Calculated properties

PBEsol gives InAlPSb (No. 25) (+2.25% [100] uniaxial strain, lateral dimensions fixed) a ⟨dNN⟩ of 2.544 Å, a minimum first-shell distance around Al of 2.469 Å and a maximum first-shell bond length around aluminum of 2.646 Å.

PBE gives a free-standing 2D crystal of AsSbSeTe2 a ⟨dNN⟩ of 2.877 Å, a distance between the outermost atomic planes of 7.068 Å, an a-axis lattice constant of 4.103 Å and a ⟨dNN⟩ (As site, 6-fold coordination) of 2.855 Å.

PBE gives wurtzite MgO (P63mc) (+5.4% shear strain between [1-100] and [0001]) a ⟨dNN⟩ of 1.985 Å, a minimum first-shell distance around O of 1.985 Å and a maximum first-shell bond length around oxygen of 2.005 Å.

PBE gives a free-standing 2D crystal of NbWS2Se2 (ε_biax = -0.75% in plane) a ⟨dNN⟩ of 2.487 Å, a distance between the outermost atomic planes of 3.546 Å, a minimum first-shell distance around S of 2.399 Å and a maximum first-shell bond length around sulfur of 2.523 Å.

PBE predicts that MoCoNiCu (No. 119) (+2.25% [110]/[001] shear strain) has a ⟨dNN⟩ of 2.537 Å, a minimum first-shell distance around Cu of 2.538 Å and a maximum first-shell bond length around copper of 2.628 Å.

PBEsol predicts that BaSrHf2O6 (P4/mmm) (+1.6% uniaxial strain along [100], other dimensions held) has a ⟨dNN⟩ of 2.233 Å, a minimum first-shell distance around Ba of 2.940 Å and a maximum first-shell bond length around barium of 2.975 Å.

PBEsol predicts that Sn6S5Se (No. 164) (same cell size and shape as Pb6S5Se) has a ⟨dNN⟩ of 2.960 Å and a ⟨dNN⟩ (Sn site, 6-fold coordination) of 2.967 Å.

PBE+D3(BJ) gives ordered Hf0.5Ti0.5S2 (No. 164) (+2.4% [0001] uniaxial strain, lateral dimensions fixed) a ⟨dNN⟩ of 2.479 Å, a minimum first-shell distance around Ti of 2.442 Å and a maximum first-shell bond length around titanium of 2.442 Å.

PBEsol gives cubic Rb3Bi (same cell size and shape as Cs3Bi) a ⟨dNN⟩ of 3.981 Å and a ⟨dNN⟩ (Rb site, 8-fold coordination) of 3.981 Å.

PBEsol gives Y2AlCoO6 (P-6m2) (on the lattice of Y2MnCoO6) a ⟨dNN⟩ of 1.947 Å and a ⟨dNN⟩ (Al site, 5-fold coordination) of 1.936 Å.

PBE gives Zr5C2N3 (C2/m) (+3.6% shear strain between [010] and [100]) a ⟨dNN⟩ of 2.276 Å, a minimum first-shell distance around N of 2.268 Å and a maximum first-shell bond length around nitrogen of 2.397 Å.

r2SCAN gives BaAl2TiO6 (No. 123) (same cell size and shape as SrAl2TiO6) a ⟨dNN⟩ of 1.954 Å and a ⟨dNN⟩ (Ba site, 12-fold coordination) of 2.730 Å.